{"formula": "monoclinic Al7Co2Nb2Ta", "sg": "Cm", "case": "+1.5% uniaxial strain along [010], other dimensions held", "xc": "DFT-LDA", "density of states within about 0.4 eV of the Fermi level [states/eV per atom]": 0.682}
{"formula": "Al2W2O7", "sg": "C2/m", "xc": "r2SCAN+SOC", "density of states within about 0.4 eV of the Fermi level [states/eV per atom]": 0.277}